Calculated properties

r2SCAN meta-GGA run on Nb-doped Σ3 (112)[1-10] symmetric tilt grain boundary of fcc Cu, 0.63 nm² per solute atom (remark: not checked against measurements) finished: energy change on moving the solute from a substitutional site in bulk Cu to its most stable site on either fracture surface = -0.14 eV